Relaxed structures from a DFT study of Co on W's site beside an adatom of H in free-standing monolayer 2H-WSe2

They can include metastable forms and reference structures, such as a clean host or a free molecule. Learned potentials proposed many of the starting structures, and made any amorphous part.

A slab (CoHSe72W35, charge +1, net moment 1 μB), relaxed in HSE06:
109
Lattice="19.7233 0 0 -9.8616 17.0809 0 0 0 19" pbc="T T F"
Se 13.125 1.902 7.648
Se 16.406 1.921 7.622
Se -0.039 2.018 7.598
Se -1.67 4.825 7.615
Se 14.769 4.767 7.641
Se 4.913 16.128 7.633
Se 6.546 1.88 7.712
Se 9.84 1.896 7.672
Se 4.919 4.713 7.688
Se 8.201 4.734 7.683
Se 11.485 4.747 7.664
Se 1.646 4.77 7.659
Se -3.299 7.622 7.655
Se 0.001 7.621 7.653
Se 3.293 7.593 7.671
Se 6.572 7.581 7.68
Se 9.854 7.59 7.682
Se 13.135 7.601 7.67
Se -4.933 10.447 7.692
Se 1.649 10.448 7.666
Se 4.942 10.437 7.675
Se 8.233 10.437 7.699
Se 11.511 10.439 7.713
Se -1.645 10.456 7.674
Se -3.299 13.292 7.727
Se -0.003 13.291 7.676
Se 3.292 13.287 7.668
Se 6.583 13.276 7.66
Se -1.655 16.129 7.698
Se 1.634 16.133 7.664
Se 8.23 16.136 7.681
Se 3.254 1.806 7.751
Se -6.571 13.291 7.76
Se 9.92 13.29 7.761
Se -4.946 16.105 7.761
Se -8.374 16.189 8.135
Co 19.358 0.359 9.17
W 9.867 0.004 9.339
W 13.151 0.003 9.313
W 16.404 0.008 9.281
W 11.492 2.847 9.323
W -1.676 2.938 9.267
W 1.604 2.885 9.326
W 14.775 2.864 9.296
W -0.017 5.721 9.307
W 3.284 5.693 9.336
W 6.559 5.683 9.345
W 9.85 5.688 9.337
W 13.137 5.695 9.321
W 16.417 5.718 9.306
W 1.645 8.549 9.326
W 4.932 8.538 9.338
W 8.21 8.529 9.348
W 14.788 8.537 9.335
W -1.644 8.55 9.324
W 0.008 11.392 9.336
W 3.295 11.389 9.33
W 6.577 11.391 9.345
W 1.648 14.238 9.329
W 4.944 14.246 9.321
W 8.208 14.174 9.35
W 4.902 2.833 9.375
W 8.208 2.839 9.351
W 11.501 8.528 9.352
W -6.556 11.362 9.387
W -3.279 11.376 9.36
W 9.867 11.368 9.387
W -4.92 14.218 9.431
W -1.627 14.231 9.362
W -3.278 17.071 9.386
W 11.57 14.11 9.526
W -6.49 17.034 9.501
Se -0.054 1.926 10.891
Se 16.429 1.918 10.937
Se 8.305 16.183 10.855
Se 6.573 1.907 11.03
Se 9.867 1.9 11.002
Se 13.151 1.904 10.972
Se 4.914 4.748 11.015
Se 8.211 4.742 11.006
Se 11.501 4.739 10.989
Se 14.784 4.748 10.972
Se -1.667 4.785 10.972
Se 1.616 4.779 10.985
Se -3.287 7.592 10.986
Se -0.003 7.603 10.984
Se 3.281 7.596 10.995
Se 6.563 7.582 11.007
Se 9.853 7.575 11.009
Se 13.15 7.573 11
Se -4.903 10.397 11.026
Se -1.623 10.428 11.004
Se 1.653 10.441 10.994
Se 4.928 10.438 11
Se 8.199 10.415 11.021
Se 11.51 10.398 11.038
Se -3.237 13.256 11.043
Se 0.027 13.281 11.007
Se 3.299 13.294 10.984
Se 6.551 13.29 11.015
Se -1.603 16.13 11.024
Se 1.662 16.137 10.989
Se 4.945 16.149 10.977
Se 3.235 1.91 11.052
Se -6.485 13.164 11.134
Se 9.817 13.241 11.083
Se -4.815 16.105 11.12
H -9.138 16.626 11.145
Se -7.88 15.896 11.402

A slab (CoHSe72W35, charge +1, net moment 3 μB), relaxed in HSE06:
109
Lattice="19.7233 0 0 -9.8616 17.0809 0 0 0 19" pbc="T T F"
Se 3.31 1.91 7.167
Se 6.597 1.9 7.197
Se 9.872 1.898 7.223
Se 0 1.983 7.17
Se 8.227 4.75 7.216
Se 11.506 4.742 7.231
Se 14.784 4.737 7.237
Se -1.658 4.78 7.187
Se 1.657 4.807 7.167
Se 4.944 4.763 7.197
Se -3.294 7.595 7.221
Se -0.001 7.61 7.213
Se 3.296 7.614 7.211
Se 6.58 7.6 7.223
Se 9.86 7.593 7.231
Se 13.145 7.589 7.225
Se -4.931 10.43 7.221
Se -1.638 10.441 7.216
Se 4.934 10.448 7.246
Se 11.494 10.435 7.237
Se 1.651 10.451 7.228
Se -6.55 13.254 7.186
Se -3.271 13.275 7.213
Se 0.015 13.285 7.228
Se -8.144 16.089 7.17
Se -4.87 16.112 7.167
Se -1.619 16.128 7.211
Se 1.654 16.129 7.246
Se 13.146 1.888 7.255
Se 16.413 1.855 7.286
Se 8.208 10.441 7.255
Se 3.305 13.295 7.273
Se 6.574 13.3 7.292
Se 9.814 13.286 7.285
Se 4.943 16.124 7.292
Se 8.361 16.214 7.62
Co 0.486 0.28 8.693
W 1.659 2.919 8.814
W 4.941 2.852 8.845
W -6.503 17.058 8.814
W 9.859 0.003 8.891
W 8.221 2.848 8.875
W 11.498 2.847 8.9
W 14.777 2.854 8.92
W 18.033 2.924 8.869
W -3.285 5.699 8.886
W 0.002 5.698 8.861
W 3.292 5.707 8.861
W 6.578 5.695 8.875
W 9.861 5.693 8.888
W 13.146 5.698 8.894
W -1.647 8.546 8.879
W 1.647 8.546 8.879
W 4.933 8.536 8.891
W 8.215 8.533 8.9
W 11.508 8.535 8.894
W 14.789 8.538 8.887
W -6.568 11.386 8.886
W -3.283 11.381 8.879
W -0.001 11.386 8.889
W 3.283 11.379 8.911
W 6.563 11.376 8.931
W 9.86 11.369 8.92
W -4.925 14.233 8.86
W -1.637 14.234 8.879
W 1.635 14.234 8.911
W 11.549 14.154 8.869
W -3.273 17.078 8.861
W 3.272 17.076 8.931
W 16.328 0.003 9.031
W 8.167 14.139 9.031
W 4.932 14.234 8.966
Se 0.004 1.843 10.388
Se -8.263 16.162 10.388
Se 3.281 1.894 10.475
Se 6.568 1.899 10.522
Se 4.929 4.738 10.522
Se 8.213 4.741 10.542
Se 1.649 4.754 10.524
Se -3.286 7.598 10.547
Se 0.001 7.591 10.532
Se 3.284 7.585 10.542
Se -4.924 10.436 10.547
Se -1.646 10.437 10.548
Se -3.287 13.286 10.532
Se -4.919 16.131 10.524
Se -1.651 16.132 10.542
Se 9.846 1.902 10.553
Se 13.124 1.911 10.58
Se 16.432 1.957 10.597
Se -1.628 4.778 10.556
Se 11.499 4.75 10.556
Se 14.788 4.768 10.562
Se 6.57 7.576 10.553
Se 9.864 7.583 10.556
Se 13.151 7.592 10.557
Se 1.631 10.428 10.558
Se 4.913 10.408 10.574
Se 8.217 10.41 10.58
Se 11.524 10.422 10.561
Se -6.538 13.282 10.556
Se -0.016 13.279 10.558
Se 3.256 13.266 10.587
Se 9.912 13.252 10.597
Se 1.608 16.131 10.574
Se 6.517 13.208 10.657
Se 4.836 16.121 10.657
Se 8.133 16.082 10.747
H 7.26 15.579 11.833

A slab (CoHSe72W35, charge +1, net moment 3 μB), relaxed in HSE06:
109
Lattice="19.7233 0 0 -9.8616 17.0809 0 0 0 19" pbc="T T F"
Se 13.121 1.902 7.646
Se 16.408 1.914 7.618
Se -0.005 1.979 7.637
Se -1.659 4.807 7.619
Se 1.657 4.773 7.644
Se 14.775 4.766 7.646
Se 6.556 13.259 7.644
Se 4.869 16.114 7.619
Se 8.146 16.096 7.637
Se 6.57 1.887 7.712
Se 9.846 1.9 7.673
Se 4.935 4.73 7.696
Se 8.212 4.743 7.684
Se 11.491 4.753 7.664
Se -3.297 7.615 7.659
Se 0.001 7.607 7.665
Se 3.295 7.592 7.675
Se 6.578 7.589 7.68
Se 9.86 7.598 7.684
Se 13.139 7.604 7.673
Se 1.641 10.44 7.667
Se 4.934 10.431 7.675
Se 8.233 10.442 7.696
Se 11.512 10.447 7.712
Se -4.934 10.45 7.697
Se -1.649 10.45 7.677
Se -3.307 13.296 7.73
Se -0.013 13.284 7.677
Se 3.274 13.276 7.664
Se -1.656 16.129 7.697
Se 1.618 16.128 7.659
Se 3.303 1.841 7.757
Se -6.574 13.306 7.761
Se 9.918 13.299 7.756
Se -4.949 16.121 7.76
Se -8.369 16.219 8.123
Co 19.228 0.287 9.165
W 9.864 0.004 9.339
W 13.131 -0.001 9.31
W -1.672 2.923 9.269
W 1.689 2.924 9.334
W 11.498 2.851 9.323
W 14.776 2.856 9.294
W -3.296 5.71 9.31
W -0.005 5.696 9.315
W 3.282 5.697 9.342
W 6.575 5.698 9.349
W 9.859 5.695 9.34
W 13.141 5.698 9.323
W -1.648 8.545 9.329
W 1.647 8.546 9.331
W 4.934 8.538 9.34
W 8.214 8.537 9.349
W 14.79 8.536 9.339
W 0.003 11.385 9.338
W 3.284 11.381 9.33
W 6.568 11.39 9.342
W 1.637 14.235 9.328
W 4.926 14.236 9.314
W 8.174 14.155 9.334
W 6.494 17.067 9.268
W 4.942 2.849 9.383
W 8.222 2.848 9.353
W 11.506 8.536 9.353
W -6.56 11.373 9.387
W -3.28 11.377 9.363
W 9.865 11.376 9.383
W -4.926 14.231 9.432
W -1.631 14.232 9.362
W -3.267 17.075 9.387
W -8.157 14.138 9.516
W -6.46 17.075 9.516
Se -0.015 1.871 10.857
Se 16.429 1.902 10.93
Se 8.233 16.158 10.856
Se 6.601 1.91 11.037
Se 9.876 1.902 11.003
Se 13.149 1.902 10.971
Se 11.507 4.743 10.992
Se 14.789 4.742 10.971
Se -1.657 4.76 10.977
Se 1.625 4.782 11.015
Se 4.933 4.768 11.018
Se 8.223 4.751 11.009
Se -3.285 7.586 10.991
Se -0.003 7.592 10.983
Se 3.285 7.599 11
Se 6.571 7.593 11.011
Se 9.858 7.584 11.009
Se 13.152 7.577 11.003
Se -4.907 10.403 11.026
Se -1.627 10.425 11.008
Se 1.647 10.436 10.998
Se 4.923 10.437 11
Se 8.199 10.425 11.018
Se 11.507 10.409 11.037
Se -3.245 13.26 11.042
Se 0.02 13.277 11.008
Se 3.286 13.287 10.983
Se 6.533 13.282 11.014
Se -1.601 16.129 11.026
Se 1.65 16.133 10.991
Se 4.911 16.135 10.977
Se 3.286 1.954 11.068
Se -6.498 13.184 11.13
Se 9.812 13.258 11.068
Se -4.804 16.116 11.13
H -9.145 16.671 11.152
Se -7.885 15.94 11.382

A slab (CoHSe72W35, net moment 2 μB), relaxed in HSE06:
109
Lattice="19.7233 0 0 -9.8616 17.0809 0 0 0 19" pbc="T T F"
Se 3.306 1.908 7.173
Se 6.592 1.898 7.204
Se 9.872 1.897 7.229
Se -0.004 1.97 7.176
Se 8.225 4.749 7.222
Se 11.508 4.741 7.237
Se 14.788 4.733 7.244
Se -1.656 4.776 7.202
Se 1.654 4.796 7.177
Se 4.94 4.76 7.204
Se -3.293 7.595 7.227
Se 0 7.61 7.216
Se 3.294 7.612 7.217
Se 6.579 7.601 7.23
Se 9.86 7.595 7.238
Se 13.145 7.589 7.233
Se -4.93 10.431 7.227
Se -1.638 10.441 7.223
Se 11.493 10.441 7.245
Se 1.652 10.451 7.232
Se -6.554 13.259 7.203
Se -3.271 13.276 7.217
Se 0.015 13.285 7.232
Se -8.157 16.091 7.177
Se -4.882 16.114 7.177
Se -1.623 16.127 7.218
Se 1.656 16.129 7.25
Se 16.424 1.85 7.292
Se 13.152 1.886 7.261
Se 8.21 10.447 7.263
Se 4.935 10.45 7.25
Se 3.307 13.296 7.277
Se 6.58 13.307 7.3
Se 9.815 13.298 7.293
Se 4.953 16.124 7.3
Se 8.407 16.24 7.655
Co 0.478 0.276 8.684
W 1.652 2.901 8.818
W 4.938 2.85 8.85
W -6.523 17.061 8.819
W 9.86 0.001 8.894
W 8.22 2.847 8.879
W 11.5 2.846 8.904
W -1.677 2.907 8.877
W 14.784 2.85 8.925
W -3.286 5.701 8.891
W 0.006 5.704 8.865
W 3.289 5.705 8.866
W 6.575 5.695 8.88
W 9.862 5.693 8.893
W 13.148 5.696 8.898
W -4.932 8.54 8.892
W -1.645 8.545 8.884
W 1.646 8.547 8.884
W 4.931 8.538 8.895
W 8.216 8.536 8.905
W 11.507 8.538 8.899
W -6.567 11.384 8.892
W -3.283 11.383 8.884
W 0 11.387 8.893
W 3.284 11.381 8.914
W 6.561 11.379 8.936
W 9.861 11.377 8.927
W -8.182 14.174 8.878
W -4.919 14.234 8.867
W -1.637 14.233 8.884
W 1.636 14.234 8.914
W -3.276 17.077 8.866
W 3.274 17.073 8.935
W 16.341 0.001 9.039
W 4.93 14.233 8.971
W 8.172 14.15 9.04
Se -0.001 1.833 10.392
Se -8.275 16.164 10.393
Se 3.277 1.892 10.481
Se 6.564 1.897 10.526
Se 1.647 4.744 10.524
Se 4.925 4.735 10.526
Se 8.211 4.74 10.545
Se 0.003 7.591 10.538
Se 3.282 7.583 10.544
Se -3.285 13.287 10.538
Se -4.93 16.136 10.525
Se -1.653 16.132 10.544
Se 9.847 1.9 10.555
Se 13.129 1.908 10.582
Se 16.442 1.955 10.603
Se 11.5 4.749 10.559
Se -1.626 4.775 10.552
Se 14.792 4.765 10.565
Se -3.284 7.598 10.551
Se 6.569 7.577 10.556
Se 9.863 7.584 10.56
Se 13.152 7.592 10.559
Se -4.923 10.437 10.552
Se -1.645 10.437 10.55
Se 1.632 10.428 10.561
Se 4.912 10.41 10.578
Se 8.217 10.415 10.584
Se 11.523 10.427 10.566
Se -6.539 13.285 10.553
Se -0.014 13.279 10.561
Se 3.256 13.267 10.59
Se 9.914 13.261 10.604
Se 1.61 16.13 10.577
Se 6.519 13.213 10.661
Se 4.841 16.119 10.66
Se 8.146 16.09 10.76
H 7.253 15.575 11.827

A slab (CoHSe72W35), relaxed in HSE06:
109
Lattice="19.7233 0 0 -9.8616 17.0809 0 0 0 19" pbc="T T F"
Se 3.301 1.909 7.211
Se 6.586 1.894 7.239
Se 0.031 2.056 7.153
Se -1.647 4.787 7.241
Se 1.669 4.837 7.197
Se 4.946 4.76 7.227
Se -0.001 7.634 7.235
Se 3.299 7.627 7.241
Se -4.939 16.126 7.224
Se 16.474 1.816 7.315
Se 9.88 1.889 7.259
Se 13.18 1.877 7.291
Se 8.232 4.737 7.252
Se 11.521 4.726 7.266
Se 14.807 4.717 7.266
Se -3.292 7.603 7.254
Se 6.582 7.59 7.257
Se 9.868 7.577 7.264
Se 13.155 7.575 7.264
Se -4.944 10.441 7.259
Se 4.934 10.448 7.271
Se 8.208 10.417 7.291
Se 11.499 10.419 7.282
Se -1.65 10.457 7.254
Se 1.647 10.463 7.26
Se 9.812 13.229 7.301
Se -6.608 13.283 7.254
Se -3.303 13.291 7.259
Se 0.004 13.296 7.263
Se 3.31 13.295 7.303
Se 6.599 13.29 7.338
Se -8.287 16.14 7.284
Se -1.643 16.132 7.256
Se 1.662 16.128 7.284
Se 4.972 16.112 7.334
Se 8.442 16.196 7.69
Co 0.341 0.424 8.73
W 1.655 2.945 8.845
W 9.859 -0.001 8.926
W 8.225 2.838 8.91
W 11.518 2.833 8.933
W 14.827 2.835 8.948
W -1.598 2.889 8.896
W 4.935 2.859 8.882
W -3.287 5.704 8.916
W 0.018 5.737 8.888
W 3.304 5.722 8.89
W 6.579 5.685 8.907
W 9.871 5.679 8.921
W 13.167 5.676 8.926
W -4.931 8.542 8.922
W 4.934 8.541 8.919
W 8.221 8.512 8.933
W 11.512 8.512 8.93
W -1.644 8.556 8.911
W 1.644 8.557 8.908
W -6.574 11.389 8.929
W -3.299 11.39 8.917
W -0.006 11.398 8.921
W 3.287 11.381 8.941
W 11.439 14.137 8.934
W -1.651 14.237 8.918
W 1.639 14.231 8.944
W -4.957 14.251 8.908
W -6.58 17.074 8.871
W -3.307 17.079 8.902
W 9.855 11.344 8.962
W 6.557 11.358 8.962
W 4.938 14.222 8.997
W 3.295 17.07 8.963
W 8.238 14.095 9.074
W 6.548 17.038 9.051
Se -8.408 16.209 10.395
Se 0.05 1.932 10.463
Se 3.27 1.91 10.516
Se 6.56 1.899 10.557
Se 9.857 1.894 10.586
Se 13.162 1.902 10.606
Se 16.497 1.913 10.614
Se 4.929 4.741 10.557
Se 8.218 4.731 10.573
Se 11.515 4.735 10.587
Se 14.813 4.744 10.594
Se -1.616 4.783 10.558
Se 1.662 4.791 10.553
Se -3.28 7.602 10.578
Se 0.003 7.612 10.568
Se 3.286 7.598 10.57
Se 6.569 7.567 10.582
Se 9.869 7.564 10.592
Se 13.163 7.575 10.587
Se -4.932 10.441 10.586
Se -1.653 10.448 10.578
Se 1.629 10.437 10.586
Se 4.911 10.406 10.608
Se 8.208 10.384 10.614
Se 11.527 10.399 10.597
Se -6.583 13.298 10.591
Se -3.31 13.297 10.569
Se -0.021 13.287 10.591
Se 3.262 13.265 10.618
Se -4.975 16.148 10.565
Se -1.668 16.137 10.574
Se 1.621 16.129 10.603
Se 6.535 13.193 10.678
Se 9.908 13.182 10.678
Se 4.876 16.111 10.672
Se 8.179 16.025 10.806
H 7.25 15.522 11.847

A slab (CoHSe72W35, net moment 2 μB), relaxed in HSE06:
109
Lattice="19.7233 0 0 -9.8616 17.0809 0 0 0 19" pbc="T T F"
Se 13.126 1.9 7.645
Se 16.411 1.912 7.617
Se 0 1.967 7.636
Se -1.656 4.796 7.622
Se 14.779 4.763 7.645
Se 4.88 16.117 7.622
Se 8.158 16.098 7.636
Se 6.565 1.884 7.715
Se 9.845 1.898 7.674
Se 4.932 4.726 7.697
Se 8.211 4.741 7.685
Se 1.656 4.769 7.653
Se 11.493 4.752 7.665
Se -3.295 7.613 7.659
Se 0.001 7.607 7.662
Se 3.294 7.592 7.674
Se 6.578 7.589 7.682
Se 9.861 7.599 7.685
Se 13.14 7.605 7.674
Se 1.641 10.44 7.668
Se 4.934 10.432 7.674
Se 8.235 10.447 7.697
Se -4.935 10.453 7.698
Se -1.65 10.451 7.677
Se 11.513 10.453 7.715
Se -3.308 13.297 7.731
Se -0.014 13.284 7.677
Se 3.274 13.276 7.662
Se 6.559 13.262 7.653
Se -1.658 16.128 7.697
Se 1.621 16.128 7.659
Se 3.292 1.835 7.76
Se -6.577 13.312 7.764
Se 9.919 13.312 7.76
Se -4.956 16.12 7.764
Se -8.419 16.248 8.165
Co 19.222 0.289 9.149
W 9.864 0.001 9.338
W 11.499 2.849 9.322
W -1.665 2.905 9.266
W 1.675 2.91 9.335
W 14.779 2.854 9.292
W -3.293 5.708 9.308
W -0.007 5.702 9.313
W 3.283 5.7 9.342
W 6.573 5.696 9.348
W 9.859 5.695 9.339
W 13.144 5.697 9.322
W -4.931 8.538 9.338
W -1.646 8.546 9.327
W 1.645 8.545 9.329
W 4.932 8.54 9.339
W 8.216 8.54 9.348
W 0.002 11.386 9.337
W 3.284 11.383 9.329
W 6.567 11.387 9.342
W 1.638 14.233 9.327
W 4.92 14.236 9.313
W 8.179 14.175 9.335
W 3.272 17.078 9.308
W 6.513 17.07 9.266
W 4.936 2.845 9.383
W 8.22 2.847 9.353
W 11.506 8.538 9.353
W -6.557 11.376 9.389
W -3.28 11.378 9.362
W 9.866 11.384 9.383
W -4.924 14.23 9.434
W -1.632 14.232 9.362
W -3.269 17.071 9.389
W -8.156 14.147 9.519
W -6.468 17.07 9.519
Se -0.012 1.864 10.857
Se 16.433 1.9 10.929
Se 8.241 16.159 10.857
Se 6.597 1.908 11.036
Se 9.876 1.901 11
Se 13.154 1.9 10.967
Se -1.655 4.75 10.97
Se 11.51 4.742 10.988
Se 14.793 4.739 10.967
Se 1.623 4.78 11.005
Se 4.93 4.765 11.017
Se 8.222 4.75 11.007
Se -3.283 7.583 10.988
Se -0.003 7.592 10.982
Se 3.283 7.599 10.999
Se 6.571 7.594 11.008
Se 9.859 7.585 11.007
Se 13.154 7.577 11
Se -4.907 10.403 11.026
Se -1.627 10.425 11.006
Se 1.647 10.436 10.995
Se 4.922 10.438 10.999
Se 8.2 10.429 11.017
Se 11.507 10.414 11.036
Se -3.244 13.26 11.043
Se 0.02 13.277 11.006
Se 3.285 13.288 10.982
Se 6.533 13.285 11.005
Se -1.601 16.128 11.026
Se 1.653 16.132 10.988
Se 4.921 16.139 10.97
Se 3.276 1.952 11.067
Se -6.497 13.189 11.132
Se 9.809 13.268 11.067
Se -4.809 16.113 11.132
H -9.162 16.679 11.092
Se -7.906 15.952 11.383

A slab (CoHSe72W35, net moment 4 μB), relaxed in HSE06:
109
Lattice="19.7233 0 0 -9.8616 17.0809 0 0 0 19" pbc="T T F"
Se 3.339 1.927 7.168
Se 6.606 1.902 7.215
Se 9.876 1.897 7.238
Se 0.009 1.976 7.181
Se 11.512 4.742 7.246
Se -1.652 4.782 7.198
Se 1.66 4.79 7.192
Se 4.951 4.769 7.215
Se 8.232 4.753 7.23
Se -3.294 7.593 7.238
Se 0 7.606 7.227
Se 3.293 7.61 7.224
Se 6.582 7.604 7.238
Se 9.863 7.598 7.246
Se 13.146 7.59 7.24
Se -4.932 10.432 7.238
Se -1.643 10.438 7.231
Se 1.643 10.444 7.241
Se -6.546 13.258 7.198
Se -3.274 13.277 7.227
Se 0.005 13.281 7.241
Se -8.145 16.1 7.181
Se -4.883 16.123 7.192
Se -1.625 16.127 7.224
Se 16.432 1.844 7.307
Se 13.152 1.884 7.267
Se 14.79 4.731 7.251
Se 4.924 10.44 7.258
Se 8.207 10.447 7.267
Se 11.493 10.443 7.251
Se 3.286 13.284 7.282
Se 6.543 13.282 7.29
Se 9.813 13.308 7.307
Se 1.642 16.125 7.258
Se 4.913 16.106 7.29
Se 8.305 16.182 7.618
Co 0.506 0.292 8.719
W 3.365 0.037 8.834
W 1.714 2.895 8.833
W 9.854 0 8.904
W 11.505 2.845 8.913
W 14.783 2.848 8.93
W -1.657 2.932 8.879
W 4.952 2.859 8.863
W 8.23 2.853 8.889
W -3.28 5.695 8.9
W -0.002 5.698 8.876
W 3.294 5.712 8.877
W 6.586 5.7 8.889
W 9.866 5.696 8.902
W 13.151 5.697 8.907
W -1.646 8.545 8.894
W 1.646 8.542 8.894
W 4.927 8.533 8.904
W 8.217 8.54 8.913
W 11.51 8.54 8.907
W 14.789 8.538 8.901
W -6.57 11.392 8.9
W -3.284 11.383 8.894
W -0.008 11.383 8.902
W 3.273 11.373 8.923
W 6.55 11.371 8.941
W 9.858 11.378 8.93
W -8.15 14.18 8.879
W -4.927 14.23 8.876
W -1.641 14.235 8.894
W 1.624 14.228 8.923
W -3.268 17.077 8.877
W 3.261 17.068 8.941
W 8.117 14.13 9.028
W 4.908 14.221 8.974
W 6.434 17.044 9.028
Se 0.015 1.844 10.41
Se -8.256 16.172 10.41
Se 3.313 1.913 10.518
Se 6.58 1.901 10.536
Se 1.654 4.745 10.532
Se 4.937 4.747 10.536
Se 0.002 7.588 10.547
Se -3.289 13.288 10.547
Se -4.925 16.14 10.532
Se 9.853 1.901 10.565
Se 13.132 1.906 10.59
Se 16.454 1.937 10.587
Se 8.22 4.745 10.557
Se 11.505 4.749 10.567
Se -1.624 4.775 10.572
Se 14.794 4.759 10.573
Se -3.285 7.595 10.559
Se 3.282 7.583 10.558
Se 6.573 7.582 10.565
Se 9.866 7.588 10.567
Se 13.152 7.593 10.569
Se -4.927 10.438 10.559
Se -1.65 10.434 10.562
Se 1.624 10.423 10.571
Se 4.904 10.403 10.586
Se 8.217 10.42 10.59
Se 11.519 10.432 10.573
Se -6.539 13.286 10.572
Se -0.023 13.275 10.571
Se 3.241 13.258 10.599
Se 9.905 13.28 10.587
Se -1.654 16.131 10.558
Se 1.6 16.126 10.586
Se 6.494 13.198 10.67
Se 4.815 16.105 10.67
Se 8.116 16.073 10.73
H 7.258 15.578 11.832

A slab (CoHSe72W35, net moment 4 μB), relaxed in HSE06:
109
Lattice="19.7233 0 0 -9.8616 17.0809 0 0 0 19" pbc="T T F"
Se 3.276 1.891 7.219
Se 6.581 1.895 7.228
Se -0.033 2.039 7.184
Se 8.22 4.746 7.246
Se -1.668 4.801 7.236
Se 1.65 4.808 7.212
Se 4.932 4.751 7.228
Se -0.001 7.618 7.241
Se 3.293 7.614 7.241
Se -1.635 10.443 7.249
Se -6.538 13.235 7.236
Se -3.264 13.271 7.242
Se -8.11 16.032 7.182
Se -4.872 16.105 7.213
Se -1.621 16.126 7.241
Se 9.867 1.898 7.25
Se 13.149 1.893 7.279
Se 16.425 1.874 7.307
Se 11.504 4.743 7.259
Se 14.784 4.744 7.265
Se -3.293 7.605 7.251
Se 6.577 7.595 7.25
Se 9.859 7.591 7.259
Se 13.146 7.589 7.259
Se -4.921 10.426 7.251
Se 4.936 10.446 7.265
Se 8.215 10.44 7.279
Se 11.501 10.432 7.265
Se 1.652 10.452 7.252
Se 0.016 13.286 7.252
Se 3.304 13.294 7.287
Se 6.576 13.294 7.297
Se 9.836 13.287 7.307
Se 1.653 16.132 7.265
Se 4.939 16.128 7.297
Se 8.327 16.195 7.558
Co 0.33 0.188 8.752
W 9.862 0.002 8.915
W 4.926 2.843 8.878
W 8.213 2.844 8.902
W 11.496 2.847 8.925
W -1.672 2.93 8.908
W 1.628 2.915 8.858
W 14.781 2.86 8.943
W -3.297 5.72 8.919
W 0 5.722 8.897
W 3.292 5.71 8.892
W 6.57 5.69 8.902
W 9.858 5.691 8.916
W 13.143 5.696 8.923
W -4.93 8.541 8.919
W 4.933 8.539 8.915
W 8.214 8.532 8.924
W 11.505 8.534 8.923
W -1.643 8.551 8.912
W 1.647 8.552 8.908
W -6.557 11.365 8.919
W -3.277 11.382 8.912
W 0.006 11.39 8.916
W 3.287 11.382 8.93
W 6.563 11.379 8.947
W 9.867 11.371 8.943
W -8.16 14.168 8.908
W -4.906 14.219 8.897
W -1.631 14.23 8.908
W 1.64 14.236 8.93
W -6.522 17.032 8.858
W -3.269 17.076 8.892
W 3.275 17.075 8.947
W 16.333 0.009 9.024
W 8.175 14.14 9.024
W 4.933 14.235 8.97
Se -0.015 1.947 10.503
Se 3.257 1.88 10.505
Se -8.181 16.094 10.503
Se 6.558 1.896 10.552
Se 9.845 1.9 10.577
Se 13.129 1.908 10.598
Se 16.437 1.952 10.611
Se 4.921 4.731 10.552
Se 8.207 4.738 10.567
Se 11.496 4.747 10.583
Se -1.642 4.799 10.581
Se 1.649 4.768 10.552
Se 14.785 4.767 10.591
Se -3.285 7.608 10.583
Se 0.004 7.605 10.569
Se 3.286 7.59 10.568
Se 6.568 7.576 10.577
Se 9.859 7.582 10.583
Se 13.149 7.591 10.584
Se -4.915 10.431 10.583
Se -1.637 10.441 10.577
Se 1.639 10.435 10.582
Se 4.918 10.415 10.593
Se 8.217 10.416 10.598
Se 11.521 10.421 10.591
Se -6.527 13.259 10.581
Se -3.273 13.282 10.569
Se -0.004 13.282 10.583
Se 3.266 13.272 10.6
Se 9.909 13.259 10.611
Se -4.907 16.125 10.553
Se -1.645 16.131 10.568
Se 1.617 16.132 10.594
Se 6.526 13.223 10.66
Se 4.852 16.121 10.66
Se 8.154 16.095 10.714
H 7.298 15.599 11.818
